First-principles data

With GGA-PBEsol, we obtain for Ta$_2$TiMoC$_2$ (P3m1) a calculated E$_g$ of 0.00 eV.